First-principles data

A surface Zn atom (bonded to 4 O; 1.4 Å below the adsorbate-free surface's top heavy atom; one of 3 alike) beside intact adsorbed SiMe2(NMe2)2 on hydroxylated (0001) slab of wurtzite ZnO (bridging OH: 5.6 nm⁻²) (surface coverage 0.92 nm⁻²) was studied in HSE06 ΔSCF on r²SCAN+rVV10 geometries (remark: its lab check passed, but had no case like this; the slab has an unscreened polarization field; the slab's own field lowers the top's lines by roughly 0.2 eV against the substrate's; its calibration, in a metal, may not carry over; a bond of the surface opens), where its E$_{B}$(Zn 2p3/2) (adsorbate-free surface E$_{vac}$ = 0, calibrated to one experimental line) equals 1024.32 eV.